Computed values

ωB97X-D3(BJ) run on gas-phase silyl-transfer TS leading from the reactants ScBr₃ and Si₂Cl₆ to the products Sc(SiCl₃)Br₂ and SiBrCl₃, reaction path with spin multiplicity 1 finished: d(Si–Br) of the forming bond = 2.23 Å, Mayer bond order of the forming Si-Br bond = 1.06
ωB97X-D3(BJ) run on encounter complex for gas-phase conversion of ScHBr₂ and SiH₄ into ScH₂Br and SiH₃Br by ligand exchange, total electron spin 0 finished: silicon–bromine distance for the bond that the reaction forms = 3.59 Å, Mayer bond order for the silicon–bromine bond established in the course of the reaction = 0.03
ωB97X-D3(BJ) run on post-reaction complex for the gas-phase ligand metathesis TiHBr₃ + SiH₄ → TiH₂Br₂ + SiH₃Br, total electron spin 0 finished: silicon–bromine distance for the bond that the reaction forms = 2.26 Å, Mayer bond order for the silicon–bromine bond established in the course of the reaction = 0.94
ωB97X-D3(BJ) run on protonolysis reaction SiBr₂F₂(g) + HF(g) → SiBrF₃(g) + HBr(g) finished: distance between the Si and Br atoms of the reacting bond in the first reactant = 2.17 Å, Mayer bond order of the first reactant's reacting silicon–bromine bond = 1.27, Si partial charge in the first reactant (Hirshfeld scheme) = 0.45 e, bond distance d(H–F) (reactant 2, reacting bond) = 0.93 Å, H–F Mayer bond order in the second reactant (reacting bond) = 0.97